DFT results

According to PBEsol, InGa$_2$N$_2$As in P3m1 has a formation enthalpy of -0.11 eV per atom.

According to r2SCAN+D3(BJ), Hg$_{\mathrm{In}}$ in InAt$_3$ in C2/m (substituted fraction x = 1/8) (remark: doubtful) has a lattice constant b of 12.92 angstrom.

According to vdW-DF-cx, Cd$_{\mathrm{Pd}}$ (site 3 of 4) in Pd$_{20}$Te$_7$ in R$\bar{3}$ (substituted fraction x = 1/20) (remark: doubtful: it includes the strain energy of another functional's geometry) has a ΔE$_{sub}$ of -0.07 eV.

According to r2SCAN, V$_{\mathrm{N}}^{×}$ (site 3 of 3) in Hf$_5$TiC$_3$N$_3$ in P3m1 (36-atom simulation cell, with respect to the elemental phases) (remark: doubtful) has an E$_{form}$ of 3.55 eV.